* gaseous SbHF⁺, singlet, cation of: fluorohydridoantimony: ωB97X-D3(BJ) zero-point energy 0.216 eV
* gaseous ZrCl4(OH2)⁺, doublet, cation of: aquatetrachlorozirconium: ωB97X-D3(BJ) zero-point energy 0.815 eV, lowest harmonic wavenumber 40 cm-1, highest harmonic wavenumber 3848 cm-1
* gaseous Hf(OMe)4(NCMe)⁺, doublet, cation of: (acetonitrile)tetramethoxohafnium: ωB97X-D3(BJ) zero-point energy 5.765 eV
* gaseous SnEt, name: ethyltin: ωB97X-D3(BJ) zero-point energy 1.726 eV, lowest harmonic wavenumber 176 cm-1, highest harmonic wavenumber 3118 cm-1